Calculated properties

Formula & Space group & Method & Remark & E_form [eV per atom] \\
\hline
tetragonal HfRh₄In₂Si & P4/mmm, #123 & optB88-vdW & - & -0.54 \\
monoclinic C₂H₇NS & Cc, #9 & r2SCAN+rVV10+SOC & doubtful: it includes the strain energy of another functional's geometry & -0.22 \\
trigonal Sn₄Ge₂S₃Te₃ & P3m1, #156 & GGA-PBEsol & - & -0.28 \\
cubic Sr₂RuAlO₆ & Fm3̄m, #225 & OFR2 & not the ground state & -2.46 \\